According to PBEsol on r²SCAN+rVV10 geometries, a shorted capacitor of tetragonal (P4mm) BaTiO3 (001) between SrO-ended SrRuO3(001) electrodes (17 cation planes thick, ending in TiO2, cubic perovskite SrRuO3 strained to fit the film, abrupt single-domain model, with Hf in place of all the outermost cations at its top interface) (remark: not checked against measurements; a band edge may be pinned at the Fermi level) has an average electron barrier of the two contacts, poled up minus poled down of 0.07 eV.
At the LDA on r²SCAN+rVV10 geometries level, a ferroelectric Pca2_1 Hf0.5Zr0.5O2(001) film sandwiched between W(110) electrodes under short-circuit conditions (8 cation planes thick, ordered alloy, bcc W strained to fit the film, abrupt single-domain model, polarization counted from cubic fluorite, with Ta in place of all the outermost cations and 1/2 O added for each outermost cation at its top interface) (remark: not checked against measurements) shows an average electron barrier of the two contacts, poled up minus poled down of -0.53 eV and an energy difference between polarization states (up minus down) of -0.42 J m-2.
At the RPBE on r²SCAN+rVV10 geometries level, a shorted PbTiO3-based FeCAP (P4mm phase, (001) orientation) with Pt(001) electrodes (17 cation planes thick, ending in TiO2, fcc Pt strained to fit the film, abrupt single-domain model, with Nb in place of all the outermost cations at its top interface) (remark: not checked against measurements) shows an average electron barrier of the two contacts, poled up minus poled down of 0.31 eV and an energy difference between polarization states (up minus down) of -0.70 J m-2.
According to TASK on r²SCAN+rVV10 geometries, a ferroelectric Pca2_1 Hf0.5Zr0.5O2(111) film sandwiched between Ru(0001) electrodes under short-circuit conditions (6 cation planes thick, ordered alloy, hcp Ru strained to fit the film, abrupt single-domain model, polarization counted from cubic fluorite, with 1/2 O removed for each outermost cation at its top interface) (remark: not checked against measurements) has an average electron barrier of the two contacts, poled up minus poled down of -0.15 eV.
At the RPBE on r²SCAN+rVV10 geometries level, a shorted capacitor of wurtzite Al0.67Sc0.33N (0001) on Pt(111) and under Al(111) (8 cation planes thick, ordered alloy with zigzag chains of the rarer cation, fcc Pt and fcc Al strained to fit the film, abrupt single-domain model) (remark: not checked against measurements; an electrode reconstructed) shows an average electron barrier of the two contacts, poled up minus poled down of -0.29 eV and an energy difference between polarization states (up minus down) of 2.24 J m-2.
According to RPBE on r²SCAN+rVV10 geometries, a shorted thin-film capacitor of wurtzite-structured Al0.67Sc0.33N(0001) with Ti-terminated TiN(111) as top and bottom electrodes (8 cation planes thick, ordered alloy with zigzag chains of the rarer cation, rock-salt TiN strained to fit the film, abrupt single-domain model, with 2/3 N added for each outermost cation at its top interface) (remark: not checked against measurements; the electrode is strained by up to 5.6%; an electrode reconstructed) has an average electron barrier of the two contacts, poled up minus poled down of -0.56 eV and an energy difference between polarization states (up minus down) of -0.95 J m-2.
According to r²SCAN+rVV10, a short-circuited Al(111)/wurtzite Al0.67Sc0.33N(0001)/Al(111) capacitor (8 cation planes thick, ordered alloy with zigzag chains of the rarer cation, fcc Al strained to fit the film, abrupt single-domain model, with 1/3 N removed for each outermost cation at its top interface) (remark: not checked against measurements; an electrode reconstructed) has an average electron barrier of the two contacts, poled up minus poled down of -0.25 eV, an energy difference between polarization states (up minus down) of 0.28 J m-2 and a top-contact voltage for zero energy difference between opposite polarizations, to linear order of -0.13 V.
At the LDA on r²SCAN+rVV10 geometries level, a ferroelectric o-phase (Pca21) Hf0.5Zr0.5O2 (001) layer between two grounded Ti-terminated TiN (111) contacts (8 cation planes thick, ordered alloy, rock-salt TiN strained to fit the film, abrupt single-domain model, polarization counted from cubic fluorite, with 1/2 O added for each outermost cation at its top interface) (remark: not checked against measurements) shows an average electron barrier of the two contacts, poled up minus poled down of 0.05 eV and an energy difference between polarization states (up minus down) of 0.21 J m-2.
At the PBEsol on r²SCAN+rVV10 geometries level, a shorted capacitor of polar (Pca21) Hf0.5Zr0.5O2 (001) between Mo(110) electrodes (8 cation planes thick, ordered alloy, bcc Mo strained to fit the film, abrupt single-domain model, polarization counted from cubic fluorite, with 1/2 O removed for each outermost cation at its top interface) (remark: not checked against measurements) shows an average electron barrier of the two contacts, poled up minus poled down of -0.16 eV and an energy difference between polarization states (up minus down) of 0.16 J m-2.
According to TASK on r²SCAN+rVV10 geometries, a shorted capacitor of wurtzite Al0.67Sc0.33N (0001) between Pt(111) electrodes (8 cation planes thick, ordered alloy with zigzag chains of the rarer cation, fcc Pt strained to fit the film, single domain, with 1 N added for each outermost cation at its top interface) (remark: not checked against measurements; an interface reacted) has an average electron barrier of the two contacts, poled up minus poled down of -0.49 eV.
According to r²SCAN+rVV10, a shorted PbTiO3-based FeCAP (P4mm phase, (001) orientation) with Pd(001) electrodes (16 cation planes thick, ending in TiO2 below and PbO above, fcc Pd strained to fit the film, abrupt single-domain model) (remark: not checked against measurements; carriers spilled into the film in r2SCAN+rVV10, so barriers and fields reflect a pinned band edge, not the interface) has an average electron barrier of the two contacts, poled up minus poled down of 0.20 eV and a top-contact voltage for zero energy difference between opposite polarizations, to linear order of 0.69 V.
According to TASK on r²SCAN+rVV10 geometries, a shorted capacitor of tetragonal (P4mm) PbTiO3 (001) between SrO-ended SrRuO3(001) electrodes (17 cation planes thick, ending in TiO2, cubic perovskite SrRuO3 strained to fit the film, abrupt single-domain model, with Zr in place of all the outermost cations at its top interface) (remark: not checked against measurements; sensitive to spin; a band edge is near the Fermi level in r2SCAN+rVV10, so carriers may spill into the film; carriers spilled into the film in r2SCAN+rVV10, so barriers and fields reflect a pinned band edge, not the interface) has an average electron barrier of the two contacts, poled up minus poled down of 0.82 eV.